Compound & System & Method & Remark & Mean bond distance of the stretching bonds [angstrom] \\
\hline
Q³ α-cristobalite SiO$_2$(101) surface (4.9 SiOH nm⁻²) & band of the Hf-O stretch of O bonded to Ga and Hf (mixed with the Ga-O stretch of O bonded to Ga and Hf; one mode per cell) at the reacting site after the step Ga-O-H* + HfCl4 → Ga-O-HfCl3* + HCl (earlier: GaMe3 binds at O-H and loses Me as CH4, then H2O replaces the grafted group's Me with OH, releasing CH4 (twice)), A$_{cell}$ = 1.6 nm² & rev-vdW-DF2 & the product may have lower forms & 1.897 \\